{"compound": "ordered Hf1.5Ti2.5Zn", "space_group": "Amm2", "method": "BEEF-vdW", "remark": "doubtful: it includes the strain energy of another functional's geometry", "mixing energy relative to Ti4Zn and Hf4Zn in the I4/mmm structure [meV atom⁻¹]": 28.84}